DFT results

alpha-cristobalite SiO2 (101) surface carrying 4.9 × 10¹⁴ single silanols/cm², band of the O-H stretch of hydrogen-bonded OH bonded to In and Si (one mode per cell) at the reacting site after the step In-O-H* + HfCl4 → In-O-HfCl3* + HCl (earlier: InMe3 binds at O-H and loses Me as CH4, then H2O replaces the grafted group's Me with OH, releasing CH4 (twice)), cell area 1.6 nm²
functional: rev-vdW-DF2
remark: not checked against measurements; the product may have lower forms
IR intensity per cell with the field normal to the surface: 260 km/mol